DFT results

AM05 run on TaGe2 (P3212), lead dopant on a germanium site, on 1 of 18 sublattice sites (remark: doubtful: it includes the strain energy of another functional's geometry) finished: substitution energy E_sub = 2.07 eV
r2SCAN run on RbCl3 (100) (P-1), d_slab = 11.0 Å finished: γ_surf = 0.07 J/m2
optB88-vdW run on VW2CN2 (P-6m2) finished: mean density of states in a window of roughly ±0.2 eV centred on E_F = 0.339 states/eV per atom
v2-sregTM run on Hf2N (P-3m1) finished: mean density of states in a window of roughly ±0.2 eV centred on E_F = 0.756 states/eV per atom, mean Fermi speed = 3.165 10⁵ m/s